{"formula": "CH2CHCHC adsorbed on Si-terminated ZrSi2(021) (axes c < a < b)", "xc": "rev-vdW-DF2", "shortest C–Si bond length between adsorbate and surface [Å]": 1.89, "shortest C–Zr bond length between adsorbate and surface [Å]": 2.54, "longest carbon-carbon bond length in the adsorbate [Å]": 1.50, "r_max(C–H), adsorbate-internal bonds [Å]": 1.11}
{"formula": "polar orthorhombic (Pca21) HfO₂ with Al on 6.25% of the cation sites and compensating vacancies on 1.56% of the O sites", "case": "biaxially strained (-2%) (111) film, one Hf₃₀Al₂O₆₃ special quasi-random supercell, monodomain state, direction 1 the long axis and direction 3 the polar axis, with P measured from fluorite", "xc": "r2SCAN", "remark": "not checked against measurements; the polar phase is strongly distorted", "out-of-plane d33,f of a substrate-clamped film [pm/V]": -5.14}
{"formula": "reaction H₂O + Si₂H₆ → SiH₂(OH)(SiH₃) + H₂ in aqueous solution", "case": "1 M undissociated species in pure water, implicit solvent only", "xc": "PBE0-D3(BJ)/SMD//B3LYP-D4", "remark": "checked against only a few measurements", "reaction free energy at 25 °C [kJ mol⁻¹]": -41.0}
{"formula": "polar orthorhombic (Pca21) Hf₀.₅Zr₀.₅O₂ with Sr on 6.25% of the cation sites and compensating vacancies on 3.12% of the O sites", "case": "biaxially strained (+2%) (111) film, one Hf₁₅Zr₁₅Sr₂O₆₂ special quasi-random supercell, monodomain state, direction 1 the long axis and direction 3 the polar axis, with P measured from fluorite", "xc": "r2SCAN+rVV10", "remark": "not checked against measurements", "elastic stiffness coefficient c11 (Voigt notation) [GPa]": 286, "elastic stiffness coefficient c22 (Voigt notation) [GPa]": 331, "elastic stiffness coefficient c33 (Voigt notation) [GPa]": 347, "elastic stiffness coefficient c23 (Voigt notation) [GPa]": 103, "elastic stiffness coefficient c13 (Voigt notation) [GPa]": 86, "elastic stiffness coefficient c12 (Voigt notation) [GPa]": 104}
{"formula": "orthorhombic Au1 In1 Sr1", "sg": "Pnma, No. 62", "case": "r²SCAN geometry, b < a < c setting", "xc": "r2SCAN", "areal ballistic conductance for transport normal to the (001) plane [×10¹⁵ S/m²]": 0.295, "areal ballistic conductance for transport normal to the (100) plane [×10¹⁵ S/m²]": 0.235, "areal ballistic conductance for transport normal to the (010) plane [×10¹⁵ S/m²]": 0.307, "areal ballistic conductance for transport normal to the (110) plane [×10¹⁵ S/m²]": 0.293, "areal ballistic conductance for transport normal to the (101) plane [×10¹⁵ S/m²]": 0.272, "areal ballistic conductance for transport normal to the (011) plane [×10¹⁵ S/m²]": 0.313}
{"formula": "a free-standing (112) film of 8 cation layers cut from tetragonal (P42/nmc) Hf0.5Zr0.5O2", "case": "indexed on a 3.6 × 3.6 × 5.2 Å cell, Hf and Zr in alternate planes, in-plane lattice relaxed, with areas as cut, bare", "xc": "PBEsol on r2SCAN+rVV10 geometries", "remark": "not checked against measurements", "total energy of the corresponding bulk phase relative to the bulk m-phase (P21/c) [meV per cation]": 106.6}
{"formula": "S segregant at the coincidence interface between Cu(111) and β-Si₃N₄(0001)", "case": "area per solute 0.50 nm², supercell with 9:1 surface cells, rotation angle 0°, in-plane strains in Si₃N₄ of -0.3% and -0.3%", "xc": "r2SCAN", "remark": "not checked against measurements; an idealized interface, with no sites tried inside the Si3N4", "solute segregation energy to the lowest-energy site from a substitutional site in bulk Cu (negative if bound) [eV]": -0.95}
{"formula": "cubic Al", "sg": "Fm-3m, No. 225", "case": "(111) cleavage through a layer of interstitial H, Γ_H = 4.84 nm⁻² (1 per 3 primitive 2D cells), cell charge q = 0, cleaved between atomic planes spaced by 2.30 Å", "xc": "PBEsol on rescaled r2SCAN geometries", "remark": "not checked against measurements", "change in rigid work of separation per H atom relative to the pure crystal [eV]": -0.42, "maximum traction under rigid separation (estimated at the r2SCAN peak-traction opening) [GPa]": 10.2, "peak traction change Δσ_max/σ_max,0 relative to the pure crystal (estimated at the r²SCAN peak opening) [%]": -16.8}
{"formula": "two-quintuple-layer α-In₂Se₃ slab (tetrahedral sides away from the van der Waals gap) during interlayer slip from AbBcA-BaCcB to AbBcA-CbAaC", "case": "biaxially strained by -2%, stacking written from the bottom layer up, anion sites capitalized", "xc": "optB86b-vdW", "remark": "not checked against measurements", "single-layer 2D elastic constant C11 [N/m]": 74.8, "single-layer 2D elastic constant C12 [N/m]": 33.3}
{"formula": "wurtzite Al₀.₇₅Sc₀.₂₅N with 4.17% La on the cation sublattice", "case": "stress-free, Al₃₄Sc₁₂La₂N₄₈ SQS supercell, one configuration", "xc": "r2SCAN", "κ⊥ (static, perpendicular to c, fixed strain)": 9.99, "static dielectric constant along c at fixed strain": 13.02}
{"formula": "Br⁺ fragment ion production via e⁻ + SnCl₃Br → SnCl₃ + Br⁺ + 2e⁻ in the gas phase", "xc": "PBE0-D3(BJ)//ωB97X-D3(BJ)", "remark": "not checked against measurements", "0 K thermochemical threshold energy [eV]": 14.73}
{"formula": "Ru(CH₂C(CH)CH₂)(CO)₃ surface species on the (10-11) facet of Ru", "xc": "r2SCAN+rVV10//rev-vdW-DF2", "remark": "the same calculation in rev-vdW-DF2 missed its lab check", "reaction energy to form it from solid ruthenium and gaseous CH₄, H₂O and H₂ [eV]": 6.58}
{"formula": "aluminum–sulfur neutral-atom pair in isolation", "case": "lowest-energy spin-unrestricted solution found", "xc": "scalar-relativistic r2SCAN", "net number of unpaired electrons at 1.6 Å": 1, "net number of unpaired electrons at 1.8 Å": 1}
{"formula": "surface reaction BHF_ads → BH_ads + F_ads on single-crystal Mo(321)", "xc": "harmonic transition-state theory on RPBE//rev-vdW-DF2", "log10 of the rate constant of the forward reaction in s⁻¹ at 200 °C": 9.5, "log10 of the rate constant of the forward reaction in s⁻¹ at 300 °C": 10.1, "log10 of the rate constant of the forward reaction in s⁻¹ at 400 °C": 10.5, "log10 of the reverse rate coefficient in s⁻¹ per surface site at 300 °C, for unit coverages of the reacting species": 2.4}
{"formula": "Si(100)-(2×1), with one Cl on each dimer atom, after replacing 5.1 Cl per nm² by F", "case": "reaction Cl(surface) + 1/2 F2(g) → F(surface) + 1/2 Cl2(g), 1.18 nm² cell", "xc": "rev-vdW-DF2//r2SCAN+rVV10", "remark": "r2SCAN+rVV10 missed its lab check on metals", "mean reaction energy between zero coverage and this coverage [eV]": -1.98}
{"formula": "antipolar orthorhombic Pbca Hf₀.₅Zr₀.₅O₂ with a gadolinium cation fraction of 6.25% and a compensating oxygen-vacancy concentration of 1.56% of O sites", "case": "lattice-matched to the polar phase's (111) plane under -2% biaxial strain, own minimum-energy orientation, cation disorder from a single Hf₁₅Zr₁₅Gd₂O₆₃ SQS", "xc": "r2SCAN+rVV10", "remark": "not checked against measurements", "relative energy with respect to the ferroelectric Pca2_1 film [meV per formula unit]": -12.2}
{"formula": "amorphous In-Ga-Zn oxide (In:Ga:Zn = 2:2:1)", "case": "Zn atom (bonded to 5 O at 1.93 to 2.21 Å), defect-free, quenched sample 4", "xc": "HSE06 on r2SCAN geometries", "remark": "such values missed their lab check; a learned potential made the glass", "⁶⁷Zn C_Q [MHz]": -19.6}
{"formula": "gaseous IrI2", "case": "name: iridium diiodide", "xc": "binary-encounter-Bethe (BEB) theory on Hartree-Fock orbitals with an ωB97M-V threshold", "remark": "not checked against measurements; Hartree-Fock's electronic state may differ from DFT's", "total EI cross section (70 eV) [Å²]": 14.8, "total EI cross section (100 eV) [Å²]": 13.8, "total EI cross section (200 eV) [Å²]": 10.4, "total EI cross section (500 eV) [Å²]": 5.89, "total EI cross section (1000 eV) [Å²]": 3.52}
{"formula": "4H-SiC", "case": "Va_C-Si_C associate, 4H polytype, charge -1, spin 1/2, on the quasi-cubic site of C and the quasi-cubic site of C, about C1 symmetry, nucleus: Si with 3 C at 1.90 to 1.97 Å, with the most spin", "xc": "PBEsol on HSE06 geometries", "remark": "the isotropic part lacks core polarization", "²⁹Si a_iso [MHz]": -329, "anisotropic ²⁹Si hyperfine constant b (A∥ = a + 2b) [MHz]": -26.1}
{"formula": "breakup of the free SbH₂(NCO)⁻ ion into separated SbH₂ and NCO⁻ fragments", "xc": "ωB97M-V//ωB97X-D3(BJ)", "remark": "not checked against measurements", "reaction energy for dissociation at 0 K [eV]": 0.50}
{"formula": "bare Cu(100)", "case": "ordered monolayer of the phosphonic acid C4H11O3P (R-PO(OH)2 → RPO3* + H2, R = butyl), 3.94 molecules per nm², 1 per cell", "xc": "rev-vdW-DF2", "remark": "this kind of calculation missed its lab check; such tilts were far too large", "angle between the chain axis and the surface normal [deg]": 49}
{"formula": "aqueous [Sn(NH3)3(H2O)2]²⁺", "case": "roughly square pyramidal, singlet", "xc": "ωB97M-V/SMD//B3LYP-D4 with no outer waters", "energy of the highest occupied molecular orbital [eV]": -9.509, "lowest unoccupied MO energy (orbital may be spatially diffuse) [eV]": 0.595, "continuum-model energy of solvation [kJ mol⁻¹]": -872.1, "μ about the COM [D]": 9.54}
{"formula": "YF₃(010) facet", "case": "reaction Y* + 3 F* + 2 pyridine(g) → Y vacancy + YF3(py)2(g) (py = pyridine) at a top Y atom (originally bonded to 8 F), simulation cell with a 1.66 nm² cross-section parallel to the surface", "xc": "HSE06-D3(BJ)//r2SCAN+rVV10", "remark": "not checked against measurements", "overall energy of reaction per atom etched [eV]": 3.46}
{"formula": "pseudomorphic Pd on bare TaC(100)", "xc": "rev-vdW-DF2", "remark": "the same calculation in r2SCAN+rVV10 missed its lab check on wetting", "energy cost per film atom of growing monolayer 1 from strain-free bulk metal (negative when wetting is favoured) [eV]": 0.15, "differential formation energy per atom of monolayer 2 (reference: unstrained bulk metal) [eV]": 0.06, "differential formation energy per atom of monolayer 3 (reference: unstrained bulk metal) [eV]": 0.08, "areal energy cost of depositing the first monolayer from the bulk metal (negative if favorable) [J/m^2]": 0.24, "energy released per atom on forming the first monolayer from free gas-phase atoms (positive if exothermic) [eV]": 3.88}
{"formula": "a-Al₂O₃ with an OH site density of 7.2 sites/nm²", "case": "reaction [C4H12NSi]* + Mo(cht)(CO)3 → [C4H12NSi]Mo(cht)(CO)2* + CO (Mo(cht)(CO)3 = tricarbonyl(cycloheptatriene)molybdenum) at a full inhibitor layer of bis(dimethylamino)dimethylsilane (bound by SiMe2(NMe2)2 + H* → SiC4H12N* + C2H7N; 1.8 per nm²), less one molecule per cell,, 1.11 nm² surface unit cell, gas-phase pressure of 10 Pa", "xc": "transition-state theory on rev-vdW-DF2//r2SCAN+rVV10", "remark": "not checked against measurements; from a constrained structure, not a true saddle; one patch of a glass that a learned potential made; the constraint may raise the top; the slab has a lower form; with estimated vibrations", "log10 of the net rate per site in s⁻¹ at 150 °C, ignoring competing reactions": -13.8, "log10 of the net rate per site in s⁻¹ at 250 °C, ignoring competing reactions": -11.6, "log10 of the net rate per site in s⁻¹ at 350 °C, ignoring competing reactions": -10.1}
{"formula": "reaction H₂O₂ + SiH₂(SiH₃)₂ → H₂O + SiH(OH)(SiH₃)₂ in aqueous solution", "case": "1 M undissociated species in pure water, implicit solvent only", "xc": "r2SCAN-D4/SMD//B3LYP-D4", "remark": "checked against only a few measurements", "reaction free energy at 25 °C [kJ mol⁻¹]": -395.1}
{"formula": "cubic N1 Ti1(332) slab", "sg": "Fm-3m, No. 225", "case": "unreconstructed stepped surface with N-terminated (111) terraces, edge termination ranked second in stability by PBEsol at midpoint chemical potentials, minimum coordination number 2 (on N), N-enriched by 0.33 atoms per period vs. bulk and terraces", "xc": "RPBE on rescaled PBEsol geometries", "remark": "not checked against measurements; a single point with large forces left, so relaxing it would change the energy; may include a rearrangement that the flat terrace's cell can't make", "specific surface energy (chemical potentials midway between the pure elements' limits) [J/m^2]": 3.59}
{"formula": "osmium–platinum neutral-atom pair in isolation", "case": "ΔE = E_pair − ΣE_atom, lowest electronic state identified", "xc": "scalar-relativistic PBE0", "remark": "not checked against measurements; lacks spin-orbit coupling, which matters here", "interaction energy ΔE_int at 1.8 Å [eV]": 2.408, "interaction energy ΔE_int at 2 Å [eV]": -2.027, "interaction energy ΔE_int at 2.2 Å [eV]": -3.256}
{"formula": "ordinary-density a-SiO₂ constructed with a bond-switching algorithm", "case": "one CO2 molecule", "xc": "transition-state theory on r2SCAN+rVV10", "remark": "not checked against measurements; the glass is a bond-switching model; uncertain by an order of magnitude or more; a real film may be far more permeable", "log10 permeability in mol/(m s Pa) at 200 °C (dilute-gas limit, median of 5 cells)": -22.5, "log10 permeability in mol/(m s Pa) at 400 °C (dilute-gas limit, median of 5 cells)": -20.6, "log10 permeability in mol/(m s Pa) at 900 °C (dilute-gas limit, median of 5 cells)": -18.5}
{"formula": "polar orthorhombic (Pca21) ZrO2", "case": "(001) film at -2% biaxial strain", "xc": "r2SCAN+rVV10", "mass per unit volume [g/cm^3]": 6.201, "ω_eff of the polar phonons [1/cm]": 325}
{"formula": "vanadium–bromine neutral-atom pair in isolation", "case": "lowest-energy spin-unrestricted solution found", "xc": "scalar-relativistic r2SCAN", "total spin squared ⟨S²⟩ at an interatomic distance of 2 Å": 6.02}
{"formula": "reaction Co(OH)₂(g) + e⁻ → Co(OH)(g) + OH⁺(g) + 2e⁻", "xc": "B2GP-PLYP-D3(BJ)//ωB97X-D3(BJ)", "remark": "not checked against measurements", "0 K thermochemical threshold energy [eV]": 17.43}